rhombohedral MnPt3Sb8(0001) surface in R-3, 11.1 Å thick layer / GAM (remark: not the ground state) / density of states within about 0.2 eV of the Fermi level: 0.500 states/eV per atom / spin polarisation near the Fermi level: -4.85 % / largest spin moment on one atom: 3.436 μB
FeAs, (001) slab, ≈9-Å-thick layer / r²SCAN (remark: not the ground state) / density of states within about 0.2 eV of the Fermi level: 0.579 states/eV per atom / spin polarisation near the Fermi level: -23.69 % / largest spin moment on one atom: 2.487 μB
orthorhombic Y2CuO4(110) surface in Cmce, 9.8 Å thick layer / r²SCAN / surface energy: 1.65 J/m2
hexagonal Ti6Bi2P(10-10) surface in P-62m, 12.5 Å thick layer / HSE06 / work function: 3.97 eV
orthorhombic Mg2Zn3S4Se in Imm2 / HISS (remark: doubtful) / hole mass (harmonic mean over directions): 0.583 m_e
tetragonal ordered Cs0.5Li0.5I in P4/nmm / r²SCAN / hole mass (harmonic mean over directions): 0.684 m_e
MgScGa in F-43m, (110) surface, 6.8 Å film / r²SCAN / mean distance to the nearest neighbour: 2.745 Å / distance between the film's outermost nuclei: 4.670 Å / shortest distance between two atoms: 2.715 Å
orthorhombic BaSn2F5I in Pmma, neutral missing fluorine atom (site 2 of 3), relative to the pure elements, supercell of 36 atoms / HSE06 (remark: doubtful: it includes the strain energy of another functional's geometry) / formation energy: 5.13 eV
orthorhombic ZrPdSn in Pnma / GGA-PBEsol / lattice constant a: 6.492 Å / lattice constant b: 4.520 Å / lattice constant c: 7.857 Å / density: 9.115 g/cm³ / mean distance to the nearest neighbour: 2.752 Å / shortest distance between two atoms: 2.636 Å; vs measured: ZrPdSn (AgAsMg type, F-43m): density 8.32 g/cm³ (powder, X-ray density)
tetragonal YCuMnGe2 in I-4m2, neutral germanium-on-copper antisite, relative to the pure elements, supercell of 25 atoms / r²SCAN+rVV10 (remark: doubtful: it includes the strain energy of another functional's geometry) / formation energy: 1.06 eV
L12 Pt3In(311) surface, 7.2 Å thick layer / HSE06 / density of states within about 0.2 eV of the Fermi level: 0.472 states/eV per atom
Sc4AuSe3 in P2/c, neutral Se-on-Sc antisite (next to 1 Au and 5 Se), 32-atom cell / GGA-PBEsol / density of states within about 0.4 eV of the Fermi level: 0.532 states/eV per atom
tetragonal Mo5Pt4 in I4/mmm / MEAM (force field) / bulk modulus: 278 GPa
Mg2YAs2, (11-20) slab, film thickness ~11 Å, plane indexed on the ordered lattice, Cd replacing the outermost Mg atoms / BLYP / work function: 3.57 eV
trigonal Na2SnF6 in P-31m, lead substituting for sodium, substitution level 1/6 / r²SCAN / substitution energy: 4.46 eV
HgZn3S3Se in R3m, (11-20) surface, 7.8 Å film / r²SCAN / surface energy: 0.36 J/m2
BaTa2O6 in P-31m, (11-20) surface, 8.0 Å film / r²SCAN / surface energy: 0.94 J/m2
V4C3 in R-3m, (10-11) surface, 12.5 Å film / BLYP (remark: doubtful: it includes the strain energy of another functional's geometry) / surface energy: 2.88 J/m2
monoclinic Ca3Mg2Al7 in C2/m, gallium substituting for aluminum (6-fold site), substitution level 1/21 / PET-OMAD-S (machine-learned potential) / substitution energy: -0.21 eV
Ba2MgUO6 in Fm-3m, K substituting for Ba, 1 in 8 / r²SCAN / substitution energy: 4.50 eV
orthorhombic V2AuS4(110) surface in Imm2, 12.3 Å thick layer / HSE06 / calculated smallest direct gap: 0.813 eV
cubic TaSi in P2_13 / GGA-PBEsol / calculated band gap: 0.00 eV
monoclinic Ca3LaTi4O12 in Pm, fluorine substituting for oxygen (site 4 of 8), substitution level 1/24 / GGA-PBEsol / substitution energy: 0.40 eV
monoclinic BiAs3S6 in P2_1/m, freestanding sheet, 2-layer / HSE12 / calculated band gap: 1.55 eV
tetragonal LaScZn2(110) surface in P4/mmm, 9.7 Å thick layer / HSE06 (remark: doubtful) / density of states within about 0.2 eV of the Fermi level: 0.732 states/eV per atom
rhombohedral YZrP2(10-10) surface in R-3m, 11.0 Å thick layer / r²SCAN / density of states within about 0.2 eV of the Fermi level: 0.490 states/eV per atom
tetragonal Sm2SbO2 in I4/mmm / MACE-MPA-0 (machine-learned potential) / volume: 21.1 Å³/atom
trigonal FeCo3Pd2(10-10) surface in P-3m1, 6.8 Å thick layer / HSEsol / net magnetic moment: 1.66 μB/atom
orthorhombic BaCa2Sn(001) surface in Cmcm, 18.0 Å thick layer / HSE03+SOC / density of states within about 0.2 eV of the Fermi level: 0.713 states/eV per atom
HgBa2CuO4 in P4/mmm / GGA-PBEsol / density of states within about 0.4 eV of the Fermi level: 0.107 states/eV per atom
Mg2GaAl3O8 in R3m, F substituting for O (next to 3 Al and 1 Mg), 1 in 32 / r²SCAN+rVV10 / substitution energy: 2.00 eV
orthorhombic Fe6AlSi5(001) surface in Immm, 11.7 Å thick layer / GGA-PBEsol / density of states within about 0.2 eV of the Fermi level: 0.743 states/eV per atom